Simulation summary

| formula | system | theory | remark | result |
|---|---|---|---|---|
| 4H-SiC(0001), with one OH on each top Si atom | ordered monolayer of the silanetriol C6H7F9O3Si (O-H* + R-Si(OH)3 → O-Si(OH)2R* + H2O, R = 1H,1H,2H,2H-perfluorohexyl) | rev-vdW-DF2 | not checked against measurements; on the hexagonally stacked one of this polytype's two terraces; the silanes aren't cross-linked; a small difference, which magnifies errors | differential reaction energy per molecule from 2.44 to 3.05 molecules/nm² (negative = favorable) -1.1 eV; differential reaction energy per molecule from 3.05 to 3.49 molecules/nm² (negative = favorable) -0.6 eV |
| bare Ge(100), with buckled dimers (p(2×2)) | band of the Ge-N stretch of N bonded to two C and Ge (one mode per cell) at the reacting site after the step SiMe3(NMe2) → SiMe3* + NMe2*, 1.3 nm² cell | rev-vdW-DF2 | not checked against measurements; the product may have lower forms | infrared intensity I_⊥ (per cell, field perpendicular to the surface plane) 3.1 km/mol |
| Si3Ge (space group P-4m2) in which Te replaces 3.12% of the Ge atoms (3.8×10²⁰ cm⁻³) | ordered alloy, neutral dopants in a periodic supercell, undoped r2SCAN lattice parameters, without SOC | TASK on r2SCAN geometries | not checked against measurements | VBM energy of the doped crystal relative to the pristine VBM, after alignment at the host cores -0.044 eV; fraction of spectral weight preserved at the valence band edge 99 %; proportion of the VBM wavefunction residing on Te 1.1 %; shift of the conduction band minimum on doping, referenced to the host atomic cores -0.296 eV; Bloch character retained by the conduction band edge 72 %; Te character at the bottom of the conduction band 10 % |
| gas-phase dissociative ionization e⁻ + SbCl2(OtBu) → SbCl2 + OtBu⁺ (rearranged) + 2 e⁻ | - | ωB97M-V//ωB97X-D3(BJ) | not checked against measurements | thermodynamic energy threshold E_thr at 0 K 8.92 eV |